Calculations on C54 TiSi2(001) roughened by a compact island of about half a monolayer of its own atoms (157 Å² surface cell, with a the shortest axis and c the longest) with r²SCAN (remark: not checked against measurements; the bare face reconstructs in this cell) yield a k∥-conserving fraction of electron reflection of 0.33 and an interband reflection fraction for electrons of 0.54.

With harmonic transition-state theory on rev-vdW-DF2, we obtain for Cl atom transfer from adsorbed Al(C2H5)Cl to the Al-terminated RuAl(100) surface, leaving Al(C2H5)* (remark: this method missed its lab check on barriers) a lg(k_fwd/s⁻¹) at 200 °C of 6.7, a lg(k_fwd/s⁻¹) at 300 °C of 7.8, a lg(k_fwd/s⁻¹) at 400 °C of 8.6 and a log10 of the backward rate constant in site⁻¹ s⁻¹ at 300 °C and unit coverages of 10.7.

Calculations on WOF4* → WF4* + O* on the Si-terminated tetragonal WSi2(112) surface with rev-vdW-DF2 (remark: this method puts whole depositions too far uphill; the surface itself rearranges) yield a reaction energy with each species adsorbed separately of -0.56 eV.

With CCSD(T)//ωB97X-D3(BJ), we obtain for the gas-phase dissociative electron attachment e⁻ + AsH2(NHtBu) → AsH2⁻ + NHtBu (remark: not checked against measurements) a thermodynamic energy threshold E_thr at 0 K of 1.30 eV.

Calculations on e + CHI → H + CI+ + 2e (dissociative ionization, gas phase) with CCSD(T)//ωB97X-D3(BJ) (remark: a ground state's spin is unsure; spin-contaminated) yield a thermodynamic energy threshold E_thr at 0 K of 11.79 eV.

With HSE06 ΔSCF on r²SCAN+rVV10 geometries, we obtain for an Al atom (in C2H6Al; bonded to 2 C, and to 2 O of the surface) of reacted AlMe3 (split into C2H6Al (on O) and CH3 (on Al)) on amorphous Al2O3 with 7.2 OH per nm² (coverage 0.90 per nm²) (remark: not checked against measurements; one small patch, and a learned potential made the glass; the surface is metastable, as it has a lower form; other products may be lower) an Al 2p3/2 BE shift from Al bound to 3 C in gas-phase TMA of -0.99 eV.

Calculations on *MoBr4 → *MoBr3 + *Br on Mo(110) predosed with nitrogen to 8.0 atoms nm⁻² (surface cell area 1.12 nm²) with harmonic transition-state theory on RPBE//rev-vdW-DF2 (remark: an adsorbed state may be short-lived; the saddle has no imaginary mode on a rigid slab; the layer rearranges into a higher form than its reference, and a lower one may exist) yield a log10 of the backward rate constant in site⁻¹ s⁻¹ at 300 °C and unit coverages of 5.7.

Calculations on W on Ir's site in amorphous Ir45Ta55 (mean over sites) with r²SCAN (remark: not checked against measurements; a learned potential made the glass; only 2 sites gave a value) yield a substitution energy relative to bulk W and bulk Ir of 1.46 eV.

With PBEsol, we obtain for rutile-type TiO2 with 2 substitutional Sc on the Ti sublattice and 1 vacancy on the O sublattice per 8-formula-unit cell (film orientation: (101), in-plane lattice: clamped to IrO2, space group: P1, configuration: lowest in energy found, axes: ideal rutile cell) (remark: the same calculation in PBEsol on the r2SCAN+rVV10 structure missed its lab check) an electronic dielectric constant along a of 5.95, an electronic dielectric constant ε∞ along b of 5.74 and an ε∞ along c of 6.47.

Calculations on a neutral missing Ti atom in Ti5Si3 (pentatitanium trisilicide) [P63/mcm] (lowest-energy V_Ti site, Δμ_Ti = 0 relative to the elemental phase) with r²SCAN+rVV10 on rescaled r²SCAN geometries (remark: not checked against measurements) yield a formation energy E_f of 2.95 eV.

Calculations on tetragonal (P42/nmc) Hf0.5Zr0.5O2 with Gd on 6.25% of the cation sites, Sc on 6.25% of the cation sites and compensating vacancies on 3.12% of the O sites (stress-free, one quasi-random Hf14Zr14Gd2Sc2O62 cell) with PBEsol (remark: not checked against measurements) yield a shortest pseudocubic lattice parameter of 5.083 angstrom, an intermediate pseudocubic lattice constant of 5.083 angstrom and a longest pseudocubic lattice constant of 5.139 angstrom.

Calculations on monoclinic HfO2 of space group P21/c doped with La (3.12% of cation sites) and Gd (3.12% of cation sites), compensated by vacancies on 1.56% of O sites (fully relaxed Hf30LaGdO63 supercell, one special quasi-random structure) with LDA yield a tr(ε^S)/3 (static, relative) of 17.9, a lowest eigenvalue of the clamped static dielectric tensor of 14.9, an intermediate principal value of the clamped static dielectric tensor of 18.7 and a maximum principal static dielectric constant, strain-clamped of 20.0.

With a collision-limit estimate on PBE0-D3(BJ), we obtain for the gas-phase reaction WO(NEt2)4 → WO(NEt2)3 + NEt2 (remark: not checked against measurements) a log10(k∞,max/s⁻¹) at 200 °C of -1.5, a log10(k∞,max/s⁻¹) at 300 °C of 2.7 and a log10(k∞,max/s⁻¹) at 400 °C of 5.6.

Calculations on vacancy-mediated migration of Si in TiC (titanium carbide) [Fm-3m] (on the C sublattice, in a pair with one C vacancy) with PBEsol on r²SCAN geometries (remark: not checked against measurements) yield a solute–vacancy binding enthalpy at 0 K (positive when the pair is bound) of 0.09 eV.

Calculations on a pair of neutral V and La atoms in vacuum (ΔE = E_pair − ΣE_atom, lowest electronic state identified) with scalar-relativistic CCSD(T) (remark: not checked against measurements) yield an interatomic potential at 0.9 Å of 247.5 eV, an interatomic potential at 1 Å of 153.6 eV, an interatomic potential at 1.1 Å of 97.81 eV, an interatomic potential at 1.2 Å of 63.38 eV, an interatomic potential at 1.3 Å of 40.13 eV and an interatomic potential at 1.4 Å of 25.06 eV.

With rev-vdW-DF2, we obtain for the reaction Ir(EtCp)* + O* → Ir* + cyclo[C(CH2CH3)(O)CHCHCHCH]* on Ir(211) (remark: this method puts whole depositions too far uphill) a reaction energy with each species adsorbed separately of 0.98 eV.

Calculations on the reaction CH2C(NH)NH2* → CH2C(N)NH2* + H* on Ni/Si-terminated NiSi(111) with harmonic transition-state theory on r²SCAN+rVV10//rev-vdW-DF2 (remark: the same calculation in rev-vdW-DF2 missed its lab check on barriers) yield a lg(k_fwd/s⁻¹) at 200 °C of 2.1, a lg(k_fwd/s⁻¹) at 300 °C of 4.1, a lg(k_fwd/s⁻¹) at 400 °C of 5.5 and a log10 of the backward rate constant in site⁻¹ s⁻¹ at 300 °C and unit coverages of -2.1.

With ωB97X-D3(BJ), we obtain for gaseous P(tBu)Cl2⁺ (doublet, cation of: (tert-butyl)dichlorophosphine) a P–C distance (center to ligand) of 1.845 angstrom, a P–Cl distance (center to ligand) of 1.957 angstrom, a C-P-Cl bond angle of 112 deg and a θ(Cl–P–Cl) of 109 deg.

With RPBE//rev-vdW-DF2, we obtain for the reaction Al(iPr-amd)(CH3)* → Al(CH3)* + iPr-amd* on Cu(111) (iPr-amd: N,N'-diisopropylacetamidinate) (remark: the saddle has no imaginary mode on a rigid slab) a barrier height from the adsorbed reactant to the transition state of 1.80 eV.

With LAK on r²SCAN geometries, we obtain for a Zn atom (bonded to 4 O; 2.79 Å from the defect) at an O vacancy (charge 0; the missing O was bonded to 4 Zn; nearest metals Zn at 1.7 Å, Zn at 1.8 Å, Zn at 2.0 Å, Zn at 2.1 Å and Zn at 2.8 Å) in amorphous In-Ga-Zn oxide (In:Ga:Zn = 1:1:4) (remark: such values missed their lab check; a learned potential made the glass) a ⁶⁷Zn quadrupole coupling C_Q (eQV_zz/h) of 16.6 MHz.

With PBE0-D3(BJ)//ωB97X-D3(BJ), we obtain for the gas-phase dissociative ionization e⁻ + SiMe2(NHSiMe3) → SiMe2 + NHSiMe3⁺ (rearranged) + 2 e⁻ (remark: not checked against measurements) a thermodynamic energy threshold E_thr at 0 K of 9.44 eV.

Calculations on SnO2 (P42/mnm) with a substitutional antimony concentration of 1.7×10²¹ cm⁻³ (6.25% of the tin positions) (periodic dopants in charge state q = 0, undoped lattice parameters from r2SCAN, w/o SOC) with r²SCAN (remark: not checked against measurements) yield a carrier group velocity at the Fermi surface divided by that of the pristine host band, corrected for the array's zone folding of 1, a spectral weight of the band crossing EF after unfolding of 91 %, a Sb-projected weight of the band at EF of 11 % and a band weight on replaced host atom (undoped, at FS) of 3.2 %.

Calculations on In incorporated on the Hf sublattice neighboring a missing O atom in monoclinic hafnium oxide [P21/c] (charge 0, spin 1/2, on the O site with 3 Hf at a mean 2.08 Å, about C1 symmetry, nucleus: O with 3 Hf at 2.14 to 2.21 Å and 1 In at 2.19 Å, 2.19 Å from the atom with the most spin) with HSE06 (remark: this charge is never the stable one) yield a p-orbital spin population in the atom's PAW sphere of 0.027 electrons.

Calculations on gaseous SiH3(NEt2) (name: (diethylamino)silane) with binary-encounter-Bethe (BEB) theory on Hartree-Fock orbitals with an ωB97M-V threshold (remark: not checked against measurements) yield a maximum total electron ionization cross section σ_max of 16.9 Å² and an electron impact energy at maximum σ_ion of 73 eV.